r²SCAN shifted to the HSE06 gap run on P4 Ru1 Si4 (P1, triclinic) finished: refractive index at long wavelengths = 3.53, electronic permittivity = 12.5, refractive index at 589 nm = 3.99, birefringence at long wavelengths = 0.090, birefringence at 589 nm = 0.135, onset of direct absorption at 1 per μm = 2.54 eV
r2SCAN meta-GGA run on Au3 Nb1 (P4/mmm, tetragonal) finished: plasma frequency = 6.31 eV, rms Fermi velocity = 7.14 ×10⁵ m/s, resistivity times mean free path = 9.43 ×10⁻¹⁶ Ω m², lowest plasma frequency = 4.49 eV, highest plasma frequency = 7.05 eV, resistivity times mean free path along best axis = 7.71 ×10⁻¹⁶ Ω m²
r²SCAN+rVV10 run on C₁₁H₁₂O₅S (P1̄, triclinic) finished: elastic constant (C11) = 21.0 GPa, elastic constant (C12) = 10.5 GPa, elastic constant (C13) = 11.8 GPa, elastic constant (C22) = 38.5 GPa, elastic constant (C23) = 12.8 GPa, elastic constant (C33) = 18.0 GPa
r²SCAN+rVV10 run on SrLaBi (P4/nmm) finished: volume = 36.1 Å³/atom
r2SCAN meta-GGA run on Ni1 Pd1 Pt1 Sc1 (Pmmm, orthorhombic) finished: volume = 14.7 Å³/atom
r²SCAN+rVV10 run on Bi6 Ca2 In1 (C2/m, monoclinic) finished: formation energy = -0.33 eV/atom
r²SCAN+rVV10 run on O2 Sb3 Sr6 (I4/mmm, tetragonal) finished: permittivity at 633 nm (ε1) = 5.6, permittivity at 633 nm (ε2) = 0.39
HSE06 hybrid DFT run on K3 Nd1 Sm2 Te6 (C2/m, monoclinic) (remark: 4f levels left out) finished: calculated band gap = 1.86 eV
r²SCAN+U+rVV10 shifted to the HSE06 gap run on Br4 Na2 Ni1 (Cmmm, orthorhombic) finished: refractive index at 589 nm (along a) = 1.81, refractive index at 589 nm (along b) = 1.83, refractive index at 589 nm (along c) = 1.86
r2SCAN meta-GGA run on Ba1 F9 Rb3 Zn2 (P3̄m1, trigonal) finished: quadrupole coupling size (Zn) = 1.52 MHz, highest NQR line (Zn) = 0.457 MHz
r2SCAN meta-GGA run on Ag1 Ca1 Sn3 (Cmmm, orthorhombic) finished: calculated band gap with spin-orbit coupling = 0.00 eV
r2SCAN meta-GGA run on low-temperature LaIr₂Si₂ finished: field gradient Vzz (La) = -7.16 ×10²¹ V/m², field gradient's asymmetry (La) = 0.00, quadrupole coupling size (La) = 35.7 MHz, highest NQR line (La) = 7.64 MHz, field gradient Vzz (Si) = 1.78 ×10²¹ V/m², field gradient's asymmetry (Si) = 0.00
r²SCAN+rVV10 run on C₁₀H₆Br₂O (P2₁2₁2₁, orthorhombic) finished: volume = 11.8 Å³/atom
r²SCAN+U run on Cs1 Mo2 O13 P3 (P2₁, monoclinic) finished: mean Bader charge (Cs) = 0.93 e, mean Bader charge (Mo) = 2.71 e, mean Bader charge (P) = 3.90 e, mean Bader charge (O) = -1.39 e
r2SCAN meta-GGA run on Au1 Pd3 Zr2 (P4mm, tetragonal) finished: wavelength (dip in reflectance) = 670 nm, reflectance (dip in reflectance) = 35 %
r²SCAN+U+rVV10 run on RbFe2Br6 (C2) finished: Neel temperature = 34 K, mean field temperature = 87 K, Curie Weiss temperature = -91 K, magnon bandwidth = 10 meV, fastest magnon speed = 4.5 km/s, slowest magnon speed = 1.7 km/s